Task: estimate the DFT-r2SCAN result for orthorhombic CaTi2O5 in Cmcm.
Answer: bulk elastic modulus 167 GPa